Computed values

Sm₂Rh₆BC in Fm3̄m; HSE (remark: doubtful: it includes the strain energy of another functional's geometry); energy of mixing from SmRh3C and SmRh3B in the Pm-3m structure -7.524 meV/atom